First-principles data

monoclinic Fr2CuH3 (No. 15)
functional: r²SCAN
me*: 0.60 m_0

Fe6AlSi5 (Immm)
functional: r²SCAN
unscreened Drude plasma energy: 4.34 eV
smallest principal value of unscreened ħω_p: 4.28 eV
solar absorptance of an opaque sample: 54 %
luminous transmittance T_lum for a 10 nm thin film: 23 %
width of the hyperbolic region: 0.00 eV
average interband ε₂ between 800 and 2500 nm: 5.7

hexagonal Y3Rh2PtSn3 (No. 189), 119Sn Mössbauer spectroscopy
functional: r²SCAN
Sn isomer shift relative to CaSnO3 or SnO2: 1.68 mm/s
Sn Mössbauer ΔEQ: 1.03 mm/s
principal component of the electric field gradient at the tin site: -12.4 ×10²¹ V/m²
electric field gradient asymmetry η at the tin nucleus: 0.01

hexagonal LaY3Se4 (No. 194)
functional: r2SCAN+rVV10
remark: metallic, and in good metals electrons carry most of the heat
charge-carrier thermal conductivity LσT at 300 K calculated with r²SCAN: 11 W m-1 K-1
Pugh's ductility index (B/G): 2.16
longitudinal wave speed cL: 4.68 km s⁻¹
S-wave velocity VS: 2.51 km s⁻¹
average elastic wave velocity vm: 2.80 km s⁻¹
TD: 286 K
minimal lattice thermal conductivity (k_min): 0.63 W m-1 K-1

tetragonal Sc2Ir5SnSi2 (No. 127)
functional: r²SCAN
volume per atom: 15.7 Å^3/atom

orthorhombic Mg5Ga2Sn2 (No. 64)
functional: r²SCAN
5p-projected electron count per Sn site in the occupied bands: 3.4
occupied Sn 5p band centre relative to EF: -2.40 eV

orthorhombic Ti2NbC3 (No. 62)
functional: r²SCAN
elastic stiffness constant C11: 556 GPa
elastic stiffness constant C12: 128 GPa
elastic stiffness constant C13: 158 GPa
elastic stiffness constant C22: 591 GPa
elastic stiffness constant C23: 131 GPa
elastic stiffness constant C33: 553 GPa

trigonal CaRuF6 (No. 149), 99Ru Mössbauer spectroscopy
functional: r²SCAN
δ(Ru) relative to metallic Ru: -0.33 mm/s
signed quadrupole coupling constant (QCC) of Ru: 1.92 mm/s
principal component of the electric field gradient at the ruthenium site: 24.8 ×10²¹ V/m²
electric field gradient asymmetry η at the ruthenium nucleus: 0.05

monoclinic Ta2Mo2C3 (No. 12)
functional: r²SCAN
orbital-resolved DOS at EF for Ta 5d (eV⁻¹ per Ta atom): 0.39
orbital-resolved DOS at EF for Mo 4d (eV⁻¹ per Mo atom): 0.74
orbital-resolved DOS at EF for C 2p (eV⁻¹ per C atom): 0.13

hexagonal NdTbH2I4 (No. 187)
functional: r2SCAN+rVV10 shifted to the HSE06 gap
remark: 4f levels left out
lowest photon energy with direct absorption coefficient α_dir ≥ 1 μm⁻¹: 3.81 eV
calculated absorption onset energy minus bandgap: 0.25 eV
lowest photon energy with direct absorption coefficient α_dir ≥ 10 μm⁻¹: 4.12 eV
α_dir(589 nm): 0.00 per μm
ideal solar cell efficiency η (thickness L = 0.5 μm, direct absorption): 0.2 %

monoclinic Sb2O2(Se2O5)(SeO3)2 (No. 7)
functional: r2SCAN shifted to the HSE06 gap
lowest photon energy with direct absorption coefficient α_dir ≥ 1 μm⁻¹: 4.36 eV
calculated absorption onset energy minus bandgap: 0.66 eV
lowest photon energy with direct absorption coefficient α_dir ≥ 10 μm⁻¹: 4.61 eV
α_dir(589 nm): 0.00 per μm
ideal solar cell efficiency η (thickness L = 0.5 μm, direct absorption): 0.1 %

monoclinic RaCm2F8 (No. 12)
functional: r2SCAN shifted to the HSE06 gap
lowest photon energy with direct absorption coefficient α_dir ≥ 1 μm⁻¹: 7.17 eV
calculated absorption onset energy minus bandgap: 0.19 eV
lowest photon energy with direct absorption coefficient α_dir ≥ 10 μm⁻¹: 7.47 eV
α_dir(589 nm): 0.00 per μm
ideal solar cell efficiency η (thickness L = 0.5 μm, direct absorption): 0.0 %

hexagonal HfTaB4 (No. 191)
functional: r²SCAN
shear modulus μ: 236 GPa
elastic modulus: 554 GPa
Poisson coefficient: 0.18
D_calc: 11.8 g/cm3
bulk modulus −V(∂P/∂V): 285 GPa
universal anisotropy factor AU: 0.17

monoclinic Na2Mn2S3 (No. 15)
functional: r²SCAN
distance between the nearest manganese and sulfur atoms: 2.36 Å
distance between the nearest sodium and sulfur atoms: 2.73 Å

orthorhombic Cs3KSe4 (No. 71)
functional: r2SCAN+rVV10
me*: 0.52 m_0

tetragonal CuSn4 (No. 123)
functional: r²SCAN
distance between the nearest copper and tin atoms: 2.77 Å